DFT results

HSE06+BSE predicts that alpha-PbO2-type MgH2 (Pca2₁ before geometry optimization) has an electron–hole binding energy of the lowest direct excitonic state of 0.456 eV and a refractive index at 589 nm including excitonic effects of 2.130. As measured, MgH2 (P42/mnm) has a refractive index of 1.95 (at 589 nm, middle principal value).
r2SCAN+SOC gives Ta2NbWGe2Si6 (I4mm) a mean atomic volume of 14.6 Å³/atom.
SCAN predicts that Mg2RuGa (Imm2) has an electronic density of states near the Fermi level (within about 0.2 eV) of 0.225 states/eV per atom and a mean Fermi speed of 5.782 10⁵ m/s.
DFT-r2SCAN predicts that ordered Cs0.8K0.2H (R-3m) has a lowest zone-center optical phonon frequency (negative if imaginary) of 25.73 cm-1, an ε∞ (isotropic average) of 2.848, a static refractive index n(0) averaged over directions of 1.688 and a double refraction (ne − no) of 0.005.
DFT-HSE06 gives YSeO3F (P2_1/m) (uniaxially strained by -1.5% along [100]) a calculated band-gap energy of 5.55 eV.
sX-LDA predicts that Ga3Al2Bi3Sb2 (C2) (+2.4% biaxial (001) strain at constant perpendicular cell length) has a calculated band-gap energy of 0.00 eV.
PET-OMat-S (machine-learned potential) gives RuCu2Ti (F-43m) (remark: without LO-TO splitting) a top zone-centre optical mode of 223 cm-1.
DFT (LDA) gives BiAlTe3 (P2_1/m) an E_form of -0.19 eV per atom.
DFT-PBEsol gives Ag2ZnTiS3Te (Cm) (remark: doubtful) an ε∞ (isotropic average) of 10.77 and a static refractive index n(0) averaged over directions of 3.282.
HISS predicts that Cu4Ni2Sn3Sb3 (R32) (+2% (11-20) biaxial strain) has a mean atomic volume of 18.3 Å³/atom.
DFT-HSE06 predicts that CaLa2GeN (P4/mmm) has an elastic stiffness constant C33 of 129.6 GPa, an elastic stiffness constant C44 of 49.23 GPa, a VRH Poisson's ratio of 0.225, a polycrystalline longitudinal elastic wave velocity vl of 5.006 km s⁻¹, a polycrystalline transverse sound velocity of 2.981 km s⁻¹ and a Debye temperature ΘD from the average sound velocity of 339.4 K.
DFT-PBEsol predicts that TaAl5 (Amm2) has an electronic density of states near the Fermi level (within about 0.2 eV) of 0.366 states/eV per atom, a direction-averaged ωp of 5.388 eV and a product of resistivity and electron mean free path, averaged over directions of 12.74 10⁻¹⁶ Ω m².
BEEF-vdW predicts that Y3Ru2In (P4/mmm) (-1% (110) biaxial strain) has a mean atomic volume of 22.1 Å³/atom.
HISS predicts that KCdSbI5Br (P1) has a calculated lowest direct bandgap of 3.377 eV.
DFT-r2SCAN predicts that ilmenite MgTiO3 (+3% biaxial (11-20) strain at constant perpendicular cell length) has a strain energy Es of 21.55 meV/atom and an average in-plane normal stress (+ tensile, − compressive) of 10.48 GPa.
AM05 predicts that SrAu2Al3 (P6/mmm) has a mean atomic volume of 19.6 Å³/atom.